Simulation summary

Ir2ZnB2 in No. 139, -2.4% isotropic strain within the (001) plane by PBE -> strain normal to the (001) plane 2.943 %
GeC3O8 in C2, +3% uniaxial strain along [100] by HSEsol -> computed smallest direct gap 6.415 eV
TaMo7 in No. 10 by EAM (force field) -> bulk modulus 258 GPa
GeS (germanium monosulfide), two-dimensional crystal, using the GeSe cell parameters by HSE06 -> electron affinity 3.30 eV
tetragonal diplatinum silicide, +2.4% isotropic strain within the (110) plane by PET-MAD-S 1.6 (machine-learned potential) (remark: doubtful) -> lowest optical phonon at the zone centre (negative if imaginary) 130.5 cm⁻¹
LiGd2ZnIn2 in No. 187 by PET-OMat-S (machine-learned potential) -> shear modulus (Hill average) 26.34 GPa, Young's modulus (Hill average) 66.24 GPa, elastic constant C11 97.24 GPa, elastic constant C12 27.76 GPa, elastic constant C13 32.28 GPa, elastic constant C33 49.62 GPa
TlGaBi2 in No. 115 by vdW-DF-cx (remark: doubtful) -> volume 29.0 Å³/atom
Ti9Nb in No. 187, -3% uniaxial strain parallel to [0001] by PET-MAD-S 1.6 (machine-learned potential) -> energy relative to the unstrained cell 7.746 meV/atom, uniaxial stress, positive in tension -4.779 GPa
AlB3N4 in P-6m2 by r2SCAN+rVV10 -> computed band gap 3.89 eV
HfWO5 in No. 107 by HSE06 -> computed smallest direct gap 2.986 eV
Pd4PtGe in No. 187 by PBEsol -> volume 14.8 Å³/atom
cubic PbTiO3 in Pm-3m by B3LYP -> computed band gap 3.04 eV